First-principles data

Crystal	Functional	log10 k<sub>fwd</sub> (s⁻¹) at 200 °C	log10 k<sub>fwd</sub> (s⁻¹) at 300 °C	log10 k<sub>fwd</sub> (s⁻¹) at 400 °C	log10 of the backward rate constant in site⁻¹ s⁻¹ at 300 °C and unit coverages
decomposition of adsorbed CCHCH<sub>2</sub>CCCHCHC to adsorbed CCH<sub>2</sub>CHC and adsorbed CCHCHC on the Rh(211) surface	harmonic transition-state theory on RPBE//rev-vdW-DF2	-4.2	-1.1	1.0	-2.2